First-principles data

SCAN run on hexagonal intermetallic MnGa2Al6 (P-62c, no. 190) finished: calculated bandgap = 0.00 eV
HSE12+SOC run on orthorhombic intermetallic CuZnGa2 (Cmcm, no. 63), -3% (010) biaxial strain finished: mean density of states in a window of roughly ±0.2 eV centred on EF = 0.227 states/eV per atom, strain-induced change in total energy = 11.91 meV/atom, mean in-plane stress (negative in compression) = -4.129 GPa
r2SCAN run on Ti2GaC (R3m), -2% uniaxial strain along [1-100] finished: lattice parameter along the a axis = 3.016 angstrom, c lattice constant = 20.26 angstrom, D_calc = 5.473 g/cm³, mean nearest-neighbour (NN) spacing = 2.265 angstrom, distance from titanium to the closest atom in its first coordination shell = 2.069 angstrom, distance from titanium to the furthest atom in its first coordination sphere = 2.117 angstrom
PBEsol run on Ti5Mo (P6/mmm) finished: mean atomic volume = 16.1 Å3/atom
PBEsol run on In3Ga2PAs4 (Cm) finished: formation energy = -0.24 eV per atom
PBEsol run on rhombohedral KB2BiO6 (R-3, no. 148) finished: mean atomic volume = 13.5 Å3/atom
DD-RSH-CAM run on C4H2N4S4 (C2/c), at 4.5 GPa finished: calculated bandgap = 5.23 eV
vdW-DF-C09 run on cubic Pb3ZnTe4 (lead zinc telluride) (P-43m, no. 215) finished: formation energy = -0.07 eV per atom